Computed values

We ran rev-vdW-DF2 on a (001) film of PbCl2 (about 9 Å thick, with F for the outermost Cl) and found that its theoretical bandgap is 3.82 eV. When tetragonal AlCu2Y3 [P4/mmm] is calculated with SevenNet-0 (machine-learned potential), the bulk modulus B0 is 71 GPa.